Formula	Symmetry	measured	Functional	Result
orthorhombic CdAs2	Pna21, no. 33	-	r2SCAN+rVV10	calculated smallest valence-to-conduction band separation at the same k-point 1.26 eV
Na2CuRhF8	P-1	-	r²SCAN	calculated smallest valence-to-conduction band separation at the same k-point 0.48 eV
Rh2O3(II)	-	Rh2O3 (I, R-3c): band gap 1.4 eV; Rh2O3 (III, Pbca): band gap 1.2 eV	HSE06	calculated smallest valence-to-conduction band separation at the same k-point 2.54 eV; calculated energy gap including spin-orbit interaction 2.55 eV
C10H8Br4Cu2S8	P21/c	-	HSE06	calculated smallest valence-to-conduction band separation at the same k-point 0.29 eV; calculated energy gap including spin-orbit interaction 0.28 eV; calculated minimum vertical band gap in the presence of SOC 0.28 eV